Q: What does optB86b-vdW give for orthorhombic AgSbSBr2 (No. 63)?
A: The crystallographic density D_x is 5.52 g/cc and the E_hull (compound itself excluded from the hull) is 14 meV/atom.

Q: What does PBE give for monoclinic ZnS2O7 (No. 5)?
A: The crystallographic density D_x is 2.88 g/cc, the E_hull (compound itself excluded from the hull) is 39 meV/atom and the atomisation energy per atom is 4.16 eV atom⁻¹.

Task: estimate the r2SCAN result for rhombohedral La2Au6Sb3 (No. 166).
Answer: crystallographic density D_x 11.48 g/cc, E_hull (compound itself excluded from the hull) 78 meV/atom, atomisation energy per atom 3.86 eV atom⁻¹ and density of states at the Fermi level 0.32 per eV per atom

Task: estimate the r²SCAN+rVV10 result for KF2 (I4/mmm).
Answer: crystallographic density D_x 2.54 g/cc, E_hull (compound itself excluded from the hull) 31 meV/atom and atomisation energy per atom 2.96 eV atom⁻¹